Computed values

We ran DFT-PBEsol on InGaAl3B3N8 (Pm, No. 6) (remark: doubtful: the cell and its end members may not have kept one structure) and found that its energy of mixing from Ga2Al3B3N8 and In2Al3B3N8 in the Pm structure is 13.07 meV/atom.